First-principles data

HSE run on wurtzite AlN, substitutional rhenium on the aluminum site (ReAl), net spin 5 μB at charge -1 and 4 μB at charge -2, in a metastable form at charge -2 (remark: such energies were too low in their lab check) finished: vertical photoionisation energy for electron release from charge state -2 = 1.27 eV, vertical emission energy for radiative capture of a hole by the defect in charge state -2 = 4.32 eV
LC-ωPBE-D3(BJ)/SMD//B3LYP-D4 with no outer waters run on formation of [RuO2(C2O4)(H2O)] from [RuO(OH)4] and C2H2O4 in aqueous solution with release of 2 H2O, ligand, in any protonation state: oxalate (remark: not checked against measurements, and ωB97M-V/SMD's mean absolute error on binding constants is 9.3 log units) finished: decimal logarithm of the equilibrium constant K at 25 °C = 1.2
HSE run on cubic InP (F-43m), substitutional nitrogen on the phosphorus site paired with substitutional oxygen on the phosphorus site (NP–OP), charge 0, spin 1/2, about Cs symmetry, nucleus: In with 1 N at 2.23 Å and 3 P at 2.58 to 2.59 Å, 3.72 Å from the atom with the most spin (remark: the isotropic part lacks core polarization) finished: ¹¹⁵In isotropic hyperfine constant = 173 MHz, ¹¹⁵In dipolar hyperfine coupling T (A∥ = A_iso + 2T) = 8.35 MHz
CCSD(T)//ωB97X-D3(BJ) run on gas-phase protolytic ligand exchange between Ti(CH3)Cl3 and CH3CH(CH3)OH forming Ti(CH3CH(CH3)O)(CH3)Cl2 and HCl (remark: the same calculation in ωB97M-V missed its lab check on activation energies; its basis overbinds saddles with such heavy atoms, so the barrier is probably too low) finished: enthalpy barrier at 298 K with respect to the free reactants on the singlet potential energy surface = 8.9 kJ/mol
r²SCAN run on MoP (P-6m2), Be migration by the vacancy mechanism, on P's site, paired with a vacancy of P (remark: this method missed its lab check) finished: diffusion activation energy at constant vacancy concentration = 2.13 eV
LDA run on polar orthorhombic ZrO2 (space group Pca2_1) with 6.25% of the cations replaced by Y and 3.12% by Mo, stress-free, one quasi-random Zr29Y2MoO64 cell, single domain, axis 1 the long one and 3 along the polarization as counted from fluorite (remark: not checked against measurements) finished: piezoelectric constant e33 = -1.87 C m⁻², piezoelectric constant e31 = -1.43 C m⁻², piezoelectric constant e32 = -1.79 C m⁻², piezoelectric constant e15 = -0.18 C m⁻², piezoelectric constant e24 = 0.82 C m⁻²
PBEsol on HSE06 geometries run on c-BN, substitutional carbon on the boron site paired with substitutional carbon on the boron site (CB–CB), charge -1, spin 1/2, about C1 symmetry, nucleus: B with 4 N at 1.55 to 1.61 Å, 2.65 Å from the atom with the most spin (remark: this charge is never the stable one; the sign means little, as η is near 1) finished: ¹¹B nuclear quadrupole coupling eQV_zz/h = 0.45 MHz
PBE0-D3(BJ)/SMD//B3LYP-D4 with no outer waters run on the aqueous conversion of [Ti(C4H5O6)(OH)2(H2O)2]⁺ (distorted octahedral, singlet, ligand bound by 1 alcohol O and 1 alcohol OH, protonated at carboxyl O ×2 and coordinated alcohol O) to [Ti(C4H4O6)(OH)(H2O)3]⁺ (octahedral, singlet, ligand bound by 1 alcohol O and 1 carboxyl O, protonated at alcohol O and carboxyl O), balanced by liquid water; ligand, in any protonation state: L-tartrate (remark: not checked against measurements) finished: standard ΔG at 25 °C = -3.3 kJ/mol
r²SCAN run on Al-doped Zn2SnO4 (P4122), 12.5% Al_Zn, 3.1×10²¹ cm⁻³, periodic array of neutral dopants, site beside 6 O, at the undoped r2SCAN lattice (remark: the same calculation in HSE06 missed its lab check) finished: Δm*_opt/m*_opt due to SOC (rigid-band undoped host, same electron count) = 0.0 %
HSE run on 4H-SiC, silver interstitial (Ag_i), 4H polytype, charge 0, spin 1/2, about Cs symmetry, nucleus: Si with 4 C at 1.87 to 1.90 Å and 1 Si at 2.55 Å, 2.55 Å from the atom with the most spin, mean of 2 alike (remark: this charge is never the stable one; the isotropic part lacks core polarization) finished: ²⁹Si isotropic hyperfine coupling constant = -30.1 MHz, anisotropic ²⁹Si hyperfine constant b (A∥ = a + 2b) = -0.43 MHz
r2SCAN+rVV10 run on otherwise hydrogen-covered silicon (110) face, band of the antisymmetric deformation of CH3 bonded to Si (mixed with the antisymmetric deformation of CH3 bonded to Ga; 2 modes per cell) at the reacting site after the step Ga(CH3)3(g) → Ga(CH3)2* + CH3* (at two bonded surface atoms (bare Si and bare Si)), 1.3 nm² cell (remark: the product may have lower forms) finished: ω_harm (intensity-weighted mean) = 1435 cm-1, harmonic frequency ω of the deuterated analog (D for H) = 1037 cm-1
one-shot HSE06 on r2SCAN+rVV10 orbitals and geometries run on a free-standing (001) film of 2 cation layers cut from tetragonal (P42/nmc) ZrO2, indexed on a 3.6 × 3.6 × 5.2 Å cell, with 2 H2O taken up on each face per 26 Å² cell (remark: not checked against measurements; it may have no barrier to the lower form; sensitive to the arrangement of H; only metastable) finished: ionisation energy minus that of the adsorbate-free film (taken from the bulk valence band edge, mean of both sides) = -1.66 eV
HSE06 on r2SCAN geometries run on amorphous In-Ga-Zn oxide (In:Ga:Zn = 3:1:1), O atom (bonded to 1 In, 1 Ga and 1 Zn at 1.83 to 2.08 Å), defect-free, quenched sample 8 (remark: such values missed their lab check; a learned potential made the glass) finished: ¹⁷O QCC (C_Q) = 4.91 MHz
r²SCAN run on gallium zinc oxide (amorphous, 1 Ga per 2 Zn), O atom (neighbours Ga at 1.86 Å (which has 4 O), Zn at 1.93 Å (4 O), Zn at 2.10 Å (4 O), Ga at 2.14 Å (3 O); 2.77 Å from the defect) at an O vacancy holding one H (charge -1; as H on metal; the missing O was bonded to 3 Ga; nearest metals Ga at 1.5 Å, Ga at 1.9 Å, Ga at 2.0 Å, Zn at 2.5 Å and Zn at 3.4 Å) (remark: such values missed their lab check; a learned potential made the glass; it may ionize in a larger cell; metals trap two of the electrons, and in HSE06 such forms are almost never as stable as charge +1) finished: ¹⁷O QCC (C_Q) = -2.43 MHz, quadrupole asymmetry parameter η = 0.55
r2SCAN on HSE06 geometries run on sapphire (Al2O3), substitutional magnesium on the aluminum site paired with substitutional yttrium on the aluminum site (MgAl–YAl), charge +1, spin 1, about C1 symmetry, nucleus: Al with 6 O at 1.83 to 2.01 Å, 1.88 Å from the atom with the most spin finished: ²⁷Al CQ = -2.54 MHz, spin density integrated over the atom's Voronoi cell = -0.008 electrons
rev-vdW-DF2//r2SCAN+rVV10 run on pyridine adsorbed on α-cristobalite SiO2(101) with 4.9 OCH3 per nm², coverage 0.61 per nm², intact (remark: not checked against measurements; distant slab atoms move, so it may depend on the cell's size) finished: ΔE_ads (negative means binding) = -0.37 eV
HSE run on cubic MgO (Fm-3m), substitutional scandium on the magnesium site paired with the magnesium vacancy (ScMg–VMg), charge +2, spin 3/2, about C2v symmetry, nucleus: Mg with 6 O at 2.01 to 2.24 Å, 2.24 Å from the atom with the most spin, mean of 2 alike (remark: the isotropic part lacks core polarization) finished: A_iso(²⁵Mg) = 1.89 MHz, axial component b of the ²⁵Mg hyperfine tensor (A∥ = A_iso + 2b) = -0.27 MHz
r2SCAN+rVV10 run on amorphous InGaZnO4 with 6.9 OH per nm², band of the O-H stretch of OH bonded to Ga (one mode per cell) at the reacting site after the step O-HfCl3* + H2O → O-HfCl2(OH)* + HCl (earlier: HfCl4 binds at O-H and loses Cl as HCl), 1.2 nm² cell (remark: one small patch, and a learned potential made the glass; other bonds also changed, which the equation doesn't show; the product may have lower forms) finished: average bond length for the stretching mode = 0.962 angstrom, Cartesian spring constant between the bonded atoms along the internuclear axis = 49.8 eV/Å²
PBEsol ΔSCF on r2SCAN+rVV10 geometries run on zinc-blende ZnS(110), with one H2S for each top Zn, a third of them split into SH and H, surface Zn atom (bonded to 3 S, and to Cl of the adsorbate; 2.0 Å below the adsorbate-free surface's top heavy atom) beside reacted HCl (split into Cl (on Zn) and H (on S)), coverage 0.82 per nm² (remark: its lab check passed, but had no case like this; the surface is metastable, as it has a lower form; its calibration, in a metal, may not carry over; other products may be lower) finished: Zn 2p3/2 binding energy (referenced to the vacuum level of the adsorbate-free surface, calibrated to one measured line) = 1026.28 eV
TASK run on Al dangling bond backed by three N, with the Al replaced by Zn, near the Si3N4/polar Al0.25Ga0.75N interfaces, 0.7 Å into the Al0.25Ga0.75N from interface 1, the metal face, (0001), of Al0.25Ga0.75N against Si3N4 (remark: one site in one model; one charge is only metastable; the same calculation in HSE06 missed its lab check) finished: energy of the 0/-1 transition level relative to the valence-band edge of Al0.25Ga0.75N = 3.82 eV, energy of the -1/-2 transition level relative to the valence-band edge of Al0.25Ga0.75N = 4.55 eV
RPBE on rescaled r2SCAN geometries run on additional N atom in a-Ta50Si20N30, in one cell, at the most stable site, with nearby atoms Ta 2.08, Ta 2.09, Ta 2.12, Ta 2.14, Ta 2.15 Å away, without zero-point energy (remark: not checked against measurements; a learned potential made the glass) finished: solution energy Es per dissolved atom at the energetically preferred site, from N2 gas = -1.06 eV
r²SCAN run on indium gallium oxide (amorphous, 1 In per 2 Ga), O atom (neighbours Ga at 1.86 Å (which has 4 O), Ga at 1.89 Å (5 O), In at 2.13 Å (4 O); 3.47 Å from the defect) at interstitial H (charge -1; as H on metal; nearest metals Ga at 1.6 Å, In at 1.9 Å, Ga at 2.9 Å, Ga at 3.3 Å and In at 3.6 Å) (remark: not checked against measurements; a learned potential made the glass; usually not the lowest form at this charge; without the cell's charged background, about 0.2 eV higher per unit of positive charge; with the core hole its sign may differ) finished: initial-state O 1s binding energy relative to the average for oxygen in the defect-free film = 0.22 eV, initial-state contribution to the O 1s binding energy shift, referenced to the same atom with no defect present = 0.52 eV
PBE0-D3(BJ)//ωB97X-D3(BJ) run on gaseous CuCp(NCMe), name: (acetonitrile)(cyclopentadienyl)copper (remark: not checked against measurements) finished: VDE of the anion after isomerisation = 2.28 eV
r²SCAN run on an extra Ga atom in amorphous Cu50Zr50, relaxed from the largest voids, mean over sites (remark: not checked against measurements; a learned potential made the glass; other atoms move most in some hops) finished: E_sol(TS) of the lowest-barrier hop, ref. bulk Ga = 0.12 eV
optB88-vdW//rev-vdW-DF2 run on the reaction CH3NH2* → CH2NH2* + H* on Pt(111) (remark: not checked against measurements) finished: reaction energy at infinite separation of the adsorbed species = 0.05 eV
r²SCAN run on amorphous mixed oxide of indium, gallium and zinc in the atomic proportions 1:1:4, O atom (bonded to 1 In and 3 Zn; 3.34 Å from the defect) at an O vacancy with one H 4.2 Å away (charge -1; as H on metal; the missing O was bonded to 4 Zn; the metals nearest to the vacant site are Zn at 1.5 Å, Zn at 1.7 Å, In at 2.1 Å, Zn at 2.7 Å and Zn at 3.3 Å) (remark: such values missed their lab check; a learned potential made the glass; it may ionize in a larger cell; metals trap two of the electrons, and in HSE06 such forms are almost never as stable as charge +1) finished: ¹⁷O QCC (C_Q) = 2.94 MHz, quadrupole asymmetry parameter η = 0.62
optB88-vdW//rev-vdW-DF2 run on formation of Mo(CO)3* and C6H6* from Mo(C6H6)(CO)3* on molybdenum (110) precovered with NH at an areal density of 9.1 × 10¹⁴ cm⁻², 1.75 nm² cell (remark: the same calculation in rev-vdW-DF2 missed its lab check on clean surfaces' barriers; counts from the reactant's rearranged layer; the top may be too high, as its layer is in a higher form than the reactant's; only an estimate, as no saddle converged; the clean surface's value is doubtful) finished: transition-state energy relative to that on the clean surface, both referenced to the gas phase = 2.62 eV
GGA-PBEsol run on sphalerite-structure GaN:(Li,Ta) with 16.7 at.% Li and 16.7 at.% Ta relative to all cations, stress-free, one quasi-random Ga32Li8Ta8N48 cell (remark: not checked against measurements) finished: a-axis lattice parameter = 4.563 angstrom
transition-state theory on rev-vdW-DF2//r2SCAN+rVV10 run on H-terminated Ge(111) (one H per surface Ge atom), etch step (*Ge)2Ge(OH)2 + H2O(g) + H2O(g) → (*Ge)Ge(OH)3 + *GeH + H2O(g) (H2O breaking the Ge-Ge back bond, with a second H2O as the proton's relay; once the site has reacted with 1 H2O), 1.25 nm² cell (remark: r2SCAN+rVV10 missed its lab check on barriers) finished: log10 of the rate constant in s⁻¹ for passage from the adsorbed state through the TS at 25 °C = -16.3, log10 of the rate constant in s⁻¹ for passage from the adsorbed state through the TS at 250 °C = -4.2, log10 of the rate constant in s⁻¹ for passage from the adsorbed state through the TS at 600 °C = 2.2
PBEsol on HSE06 geometries run on wurtzite ZnO, substitutional copper on the zinc site paired with substitutional nitrogen on the oxygen site (CuZn–NO), charge +3, spin 1/2, about Cs symmetry, nucleus: N with 1 O at 1.25 Å and 1 Cu at 1.88 Å, part of the defect and with the most spin (remark: may be spin-contaminated) finished: isotropic ¹⁴N hfcc = 13.0 MHz, dipolar hyperfine coupling T of ¹⁴N (A∥ = A_iso + 2T) = -19.8 MHz, ¹⁴N nuclear quadrupole coupling constant = -3.30 MHz, spin density integrated over the atom's Voronoi cell = 0.686 electrons
harmonic transition-state theory on r2SCAN+rVV10//rev-vdW-DF2 run on RhCl(CO)2* + Al* → Rh(CO)2* + AlCl* on Rh(211) predosed to 5.6 Al per nm², 1.07 nm² cell (remark: the same calculation in rev-vdW-DF2 missed its lab check on clean surfaces' barriers; a ligand is bound by another atom than usual; an adsorbed state may be short-lived; it may split as it lands; the slab's lower magnetic state isn't used; may be too fast, as any rise to the separated fragments isn't counted) finished: log10 of the forward rate coefficient in s⁻¹ per surface site at 200 °C, for unit coverages of the reactants = 9.9, log10 of the forward rate coefficient in s⁻¹ per surface site at 300 °C, for unit coverages of the reactants = 10.4, log10 of the forward rate coefficient in s⁻¹ per surface site at 400 °C, for unit coverages of the reactants = 10.8
HSE06 (relaxed in HSE06) run on interstitial O in amorphous In-Zn oxide (In:Zn = 1:3) (remark: a learned potential made the glass; not checked against measurements; it may sooner change its charge at most sites; a lower hop is often missed) finished: standard deviation over sites of the lowest single-hop barrier (charge 0, the O-O bond passes to another pair of O) = 0.24 eV